| crystal | space group | method | result |
|---|---|---|---|
| Hf3In2Ga | P63/mmc | DFT (r2SCAN) | atomic volume 21.3 A^3/atom |
| Ca2RhGeO6 | P21/c | DFT (r2SCAN) | calculated band gap 0.09 eV |